Simulation summary

According to r²SCAN, an O atom (bonded to 2 In and 2 Zn; 3.45 Å from the defect) at interstitial H (charge -1; as a hydroxyl; nearest metals Zn at 2.2 Å, In at 2.4 Å, Zn at 2.5 Å, In at 2.6 Å and Zn at 2.6 Å) in amorphous InZnO_x (In/Zn = 1/3) (remark: such values missed their lab check; a learned potential made the glass; it may ionize in a larger cell; metals trap two of the electrons, and in HSE06 such forms are almost never as stable as charge +1; includes a lasting rearrangement of the glass; the sign means little, as η is near 1) has a ¹⁷O quadrupole coupling C_Q (eQV_zz/h) of -3.05 MHz and a quadrupole asymmetry parameter η of 0.94. At the ωB97M-V//ωB97X-D3(BJ) level, the gas-phase ion-pair formation e⁻ + IrCp(chd) → IrCp⁻ + chd⁺ + e⁻ (chd: 1,3-cyclohexadiene) (remark: not checked against measurements) shows a thermochemical threshold at 0 K of 11.60 eV. According to r2SCAN on HSE06 geometries, a germanium-vacancy complex in Si (charge -1, spin 3/2, about C3v symmetry) (remark: such values missed their lab check; the ground state is unsure; not corrected for spin contamination; values under 150 MHz may be the supercell's) has a ZFS parameter D (spin-spin only) of 118 MHz and a magnitude of the zero-field splitting parameter E (spin-spin contribution only) of 0.00 MHz. At the a collision-limit estimate on ωB97M-V//PBE0-D3(BJ) level, the gas-phase reaction W(tBu)Cl5 → WCl5 + tBu (remark: not checked against measurements; unsure, as CCSD(T) disagrees; spin-orbit coupling is treated only roughly; at the collision or kT/h limit) shows a log10(k∞,max/s⁻¹) at 200 °C of 13.0. According to ωB97X-D3(BJ), gaseous Si(OtBu)3⁺ (singlet, cation of: tris(tert-butoxo)silicon) has a Si Hirshfeld charge of 0.75 e and a Hirshfeld charge on each tert-butoxo ligand of 0.09 e. At the r²SCAN level, a Ga atom (bonded to 4 O at 1.79 to 1.89 Å) in amorphous multicomponent oxide with In, Ga and Zn cations in a mole ratio of 4:2:3 (defect-free, quenched sample 1) (remark: such values missed their lab check; a learned potential made the glass) shows a C_Q(⁷¹Ga) of 15.7 MHz and a quadrupole asymmetry parameter η of 0.72. At the r²SCAN level, a Ga atom (neighbours O at 1.90, 1.94, 1.99 and 2.03 Å; nearest metal In at 3.03 Å; 1.85 Å from the defect) with the most spin in its sphere at an O vacancy (charge +1; the missing O was bonded to 2 Ga; nearest metals Ga at 1.9 Å, Ga at 2.4 Å, Zn at 2.7 Å, Ga at 2.9 Å and Zn at 3.0 Å) in amorphous multicomponent oxide with In, Ga and Zn cations in a mole ratio of 1:4:1 (remark: not checked against measurements; a learned potential made the glass; this method's Ga and In couplings were 30 to 70% too small in two measured radicals; the isotropic part lacks core polarization; this form is never the stable one in HSE06) shows an isotropic ⁶⁹Ga hyperfine interaction A_iso of 2421 MHz, a principal ⁶⁹Ga hyperfine coupling constant of smallest magnitude of 2362 MHz, a ⁶⁹Ga HFC tensor principal value of intermediate magnitude of 2364 MHz and a ⁶⁹Ga hyperfine principal value (largest in magnitude) of 2536 MHz. At the r²SCAN level, W at the coherent twin boundary of a Σ3 (111)[1-10] symmetric tilt bicrystal of fcc Cu (1.51 solute atoms per nm²) (remark: this method missed its lab check; the solute's site lies off the boundary plane) shows a most negative segregation energy among the sites, from the most stable site in bulk Cu (negative = attractive) of -0.03 eV. According to rev-vdW-DF2, the surface reaction cyclo[CCH2CHCHCHCHCH2CH]* → cyclo[CCH2CHCHCHCHCHCH]* + H* on a θ-CuAl2(001) surface terminated by Al (remark: not checked against measurements) has a ΔEr (each adsorbed species calculated separately) of 0.13 eV. At the HSE06 ΔSCF on r2SCAN+rVV10 geometries level, an N atom (in C6H16MoN3; bonded to C and Mo) of the adsorbed product of the step O-Mo(NtBu)2(NMe2)* → O-Mo(NtBu)(NMe2)(NH)* + Me2C=CH2 (earlier: Mo(NtBu)2(NMe2)2 binds at O-H and loses NMe2 as HNMe2) on low-cristobalite SiO2 (101) facet terminated by single silanols at 4.9/nm² (coverage 0.61 per nm²) (remark: not checked against measurements; the product may have lower forms) shows a core-level N 1s binding-energy shift (relative to N bonded to C and Mo in gaseous Mo(NtBu)2(NMe2)2) of 1.15 eV. According to HSE, rock-salt HfN (Fm-3m) (r2SCAN structure) has a ⟨vF⟩ of 13.1 ×10⁵ m/s. According to r2SCAN-D4//PBE0-D3(BJ), the gas-phase reaction Fe(iPrCp)2 → Fe(iPrCp) + iPrCp (remark: not checked against measurements; a ground state's spin is unsure) has a bond dissociation enthalpy at 298 K of 451.2 kJ mol⁻¹.